First-principles data

When LiAg5Br8 [I-4] is calculated with r²SCAN+rVV10, the formation energy is -0.56 eV/atom.
We ran r2SCAN meta-GGA on Zn₄Ga₄Sn [C2/m, No. 12] and found that its formation energy is 0.10 eV/atom.